Within RPBE//r2SCAN+rVV10, the ligand transfer F* + Ga(CH3)3 → CH3* + GaF(CH3)2, which hands CH3 to a top Hf atom (originally bonded to 5 F and 1 O) on non-crystalline HfO₂ with 6.7 F atoms per square nanometre (periodic surface cell, 1.19 nm² in area) (remark: r2SCAN+rVV10 missed its lab check on barriers; a higher saddle may lie on the way; a lower path may exist; one patch of a glass that a learned potential made; the barrier may be largely the molecule's release from another site; the saddle may be that of another motion; the surface is metastable, as it has a lower form) is found to have an intrinsic activation energy (relative to the adsorbed reactant) of 0.96 eV, a saddle-point energy relative to the separated reactants of 1.23 eV and a reverse reaction barrier with the products still adsorbed of 0.57 eV.

The reaction Br* + H* → HBr(g) (recombinative desorption) at an adatom and the nearest rest atom (Ge-Br and Ge-H) on otherwise clean Si(111)-2×2 with adatoms (simulation box cross-sectional area: 1.54 nm2) was studied in RPBE//r2SCAN+rVV10 (remark: r2SCAN+rVV10 missed its lab check on barriers; no saddle was found), where its reaction barrier equals 1.37 eV.

Within RPBE//r2SCAN+rVV10, the etch step (*O)Si(CH3)3 + HF(g) + MeOH(g) → (*O)SiF(CH3)2 + CH3OH(g) + CH4(g) (HF replacing CH3, with MeOH as the proton's relay) on TMS-capped α-cristobalite SiO₂(101) (2.4 OTMS/nm², 2.4 OH/nm²) (periodic surface cell, 1.63 nm² in area) (remark: r2SCAN+rVV10 missed its lab check on barriers) is found to have an intrinsic activation energy (relative to the adsorbed reactant) of 2.23 eV, a saddle-point energy relative to the separated reactants of 1.93 eV and a reverse reaction barrier with the products still adsorbed of 3.64 eV.

The etch step (*N)GeF3 + HF(g) → *NH + GeF4(g) (HF breaking the last Ge-N back bond; once the site has reacted with 2 HF; Ge in place of the reacting Si atom; the site also has a dative bond to *NH; the site also has a dative bond to *NH2) on β-phase Si₃N₄ (0001) surface functionalized with NH₂ at 6.0 groups/nm² and NH at 6.0 groups/nm² (simulation box with 1.50 nm² in-plane area) was studied in rev-vdW-DF2//r2SCAN+rVV10 (remark: r2SCAN+rVV10 missed its lab check on barriers; a higher saddle may lie on the way; other bonds change too; the reference surface relaxed to a lower form), where its energy barrier from the adsorbed reactants to the transition state equals 1.60 eV and its saddle-point energy relative to the separated-reactant asymptote equals 0.93 eV.

Within RPBE//r2SCAN+rVV10, the reaction Ga(CH3)2* → GaCH3* + CH3* (decomposition of an adsorbed fragment; the group's CH3 moves to a surface Al atom that is three or more bonds from its site, and its Ga atom bonds to a surface N atom that is two bonds from its site) at two bonded surface atoms (Al-H and N-Ga(CH3)2) on otherwise bare AlN(101̄0) (slab model with a 1.23 nm² lateral cell) (remark: r2SCAN+rVV10 missed its lab check on barriers) is found to have a ΔE‡ of 0.28 eV and an energy barrier of the reverse step of 0.26 eV.

The reaction OH* + H2O2 → OOH* + H2O (surface group's replacement) on hydroxylated anatase TiO₂(001) with 4.7 terminal OH/nm² (slab model with a 1.28 nm² lateral cell) was studied in rev-vdW-DF2//r2SCAN+rVV10 (remark: not checked against measurements; a higher saddle may lie on the way), where its activation barrier from the adsorbed state equals 0.71 eV, its ΔETS with reactants at infinite separation as reference equals -0.11 eV, its reverse activation barrier measured from the adsorbed final state equals 0.42 eV and its Ea,overall incl. desorption (largest energy increase from any state to a later one) equals 0.81 eV.

Within HSE06-D3(BJ)//r2SCAN+rVV10 with a ωB97M-V cluster correction, the etch step (*Si)(*SiH)2SiF + HF(g) + H2O(g) → (*Si)(*SiH)SiF2 + *SiH2 + H2O(g) (HF breaking the Si-Si chain bond, with H2O as the proton's relay) on Si(110) with a monolayer of H (one on each outermost Si atom) (simulation box with 1.25 nm² in-plane area) (remark: r2SCAN+rVV10 missed its lab check on barriers; a lower path may exist) is found to have an energy barrier from the adsorbed reactants to the transition state of 2.13 eV, a saddle-point energy relative to the separated-reactant asymptote of 1.37 eV and an E(TS) − E(adsorbed products) of 1.99 eV.

Within RPBE//r2SCAN+rVV10, the reaction Si2H6(g) → SiH3* + SiH3* (dissociative adsorption; SiH3 goes to the In atom and SiH3 to the P atom) at two bonded surface atoms (bare In and bare P) on clean cation-polar (A) InP(111)-2×2 surface (slab model with a 1.80 nm² lateral cell) (remark: r2SCAN+rVV10 missed its lab check on barriers) is found to have an activation barrier from the adsorbed state of 1.51 eV, a ΔETS with reactants at infinite separation as reference of 1.74 eV, an energy barrier of the reverse step of 1.46 eV and a maximum uphill energy along the reaction pathway, from any state to any later one of 1.74 eV.

Within RPBE//r2SCAN+rVV10, the etch step NF3(g) → 2 F (each on 1 Sn) + NF (on 1 O) (NF3 breaking its N-F bond) on bare rutile SnO2(110) (1.29 nm² cell) (remark: not checked against measurements; sensitive to the slab's thickness) is found to have an energy barrier from the adsorbed reactants to the transition state of 0.22 eV, a saddle-point energy relative to the separated-reactant asymptote of 0.36 eV, an Ea (reverse) of 2.99 eV and a largest energy rise from any state to a later one on the reaction profile (overall barrier) of 0.36 eV.

Within r2SCAN+rVV10, the reaction GeH4(g) + H* → GeH3* + H2(g) (exchange with a surface group; the molecule's Ge atom gives one of its own H atoms to the leaving group, and takes the surface's) at a surface N atom on H-covered GaN(000-1) (H on three top atoms in four, 1.05 nm² cell) (remark: not checked against measurements; a lower path may exist) is found to have a reaction barrier starting from an intermediate, E_act of 3.02 eV, a ΔETS with reactants at infinite separation as reference of 2.53 eV and a reverse activation barrier measured from the adsorbed final state of 2.49 eV.

Within rev-vdW-DF2//r2SCAN+rVV10, the reaction Cl* + H* → HCl(g) (recombinative desorption) at facing atoms of two dimer rows (Ge-Cl and Ge-H) on Ge(001)-(2×1):H surface, apart from the reacting sites (slab model with a 2.56 nm² lateral cell) (remark: r2SCAN+rVV10 missed its lab check on barriers; a spin crossing wasn't calculated; a state with two lone dangling bonds may have a lower, spin-polarized form; no saddle was found) is found to have a ΔE‡ of 2.19 eV.

Within RPBE//r2SCAN+rVV10, the etch step *InF3 + *O + HF(g) + H2O(g) → *InF3-F + *O-H + H2O(g) (HF splitting its H-F bond over InF3 and O, with H2O as the proton's relay) on fluorinated bixbyite In₂O₃(111) at 10.1 F/nm² (at a site with one In that starts bonded to O at 2.09, O at 2.17, O at 2.29, F at 2.11, F at 2.16 and F at 2.24 Å, 1.78 nm² cell) (remark: not checked against measurements; a higher saddle may lie on the way; a lower path may exist; a surface atom is also pulled from its site; the surface has many forms, and lower ones may exist) is found to have an energy barrier from the adsorbed reactants to the transition state of 1.06 eV, a saddle-point energy relative to the separated-reactant asymptote of 0.02 eV, an E(TS) − E(adsorbed products) of 0.39 eV and an effective activation energy Ea,eff (largest rise from any state to any subsequent state, desorption included) of 1.08 eV.

Within HSE06-D3(BJ)//r2SCAN+rVV10 with a CCSD(T) cluster correction, the etch step (*C)3Si• + HCl(g) → (*C)3SiCl + H(g) (the dangling bond taking Cl from HCl) on hydrogen-terminated 4H-SiC(0001) with one Si-H bond per top-layer Si atom (simulation box with 0.98 nm² in-plane area) (remark: this method missed its lab check on barriers; on the hexagonally stacked one of this polytype's two terraces; semilocal DFT tends to lower or remove radicals' barriers) is found to have an energy barrier from the adsorbed reactants to the transition state of 0.56 eV, a saddle-point energy relative to the separated-reactant asymptote of 0.42 eV, an E(TS) − E(adsorbed products) of 0.85 eV and an effective activation energy Ea,eff (largest rise from any state to any subsequent state, desorption included) of 0.56 eV.

Within r2SCAN+rVV10, the reaction O-H* + Al2Me6 → O-Al2Me5* + CH4 (first ligand exchange) on hydroxylated α-phase Al₂O₃(0001) at 15.3 bridging OH per nm² (simulation box cross-sectional area: 1.37 nm2) (remark: this method missed its lab check on barriers; a lower path may exist) is found to have an Ea (from the adsorbed state) of 0.81 eV, a saddle-point energy relative to the reactant asymptote of -0.27 eV, an E(TS) − E(adsorbed products) of 2.20 eV and an overall ΔE‡ including the desorption step (greatest rise from any state to any that follows it) of 0.81 eV.

The ligand transfer O* + SiF4 → O-SiF3* + F*, which hands F to a top Mg atom (originally bonded to 5 O) on bare MgO(100) (1.41 nm² cell) was studied in r2SCAN+rVV10 (remark: not checked against measurements; a higher saddle may lie on the way; a lower path may exist; the saddle covers only a later part of the step; the saddle may be that of another motion), where its intrinsic activation energy (relative to the adsorbed reactant) equals 2.07 eV, its saddle-point energy relative to the separated reactants equals 0.13 eV and its effective activation energy Ea,eff (largest uphill climb from any state to a later one) equals 2.07 eV.

Within RPBE//r2SCAN+rVV10, the reaction In(CH3)3(g) → In(CH3)2* + CH3* (dissociative adsorption) at the two atoms of one dimer (bare As and bare As) on clean InAs(001) β2(2×4) (topmost dimer, cell area 2.96 nm²) (remark: r2SCAN+rVV10 missed its lab check on barriers; a barrierless path may exist) is found to have an activation barrier from the adsorbed state of 1.08 eV, a ΔETS with reactants at infinite separation as reference of 1.21 eV, an energy barrier of the reverse step of 1.78 eV and a maximum uphill energy along the reaction pathway, from any state to any later one of 1.21 eV.